DFT-r2SCAN gives a Zn atom (bonded to 4 O; 3.66 Å from the defect) at an O vacancy holding one H (charge -1; as H on metal; the missing O was bonded to 1 In and 3 Zn; nearest metals Zn at 1.5 Å, Zn at 1.9 Å, In at 2.2 Å, Zn at 2.7 Å and Zn at 2.9 Å) in amorphous In-Zn oxide (In:Zn = 1:3) (remark: not checked against measurements; a learned potential made the glass; it may ionize in a larger cell; metals trap two of the electrons, and in HSE06 such forms are almost never as stable as charge +1; without the cell's charged background, about 0.2 eV higher per unit of positive charge; with the core hole its sign may differ) an initial-state Zn 1s binding-energy shift (relative to its element's mean in the defect-free film) of 0.18 eV and an initial-state Zn 1s binding-energy shift (relative to the same atom without the defect) of 0.04 eV.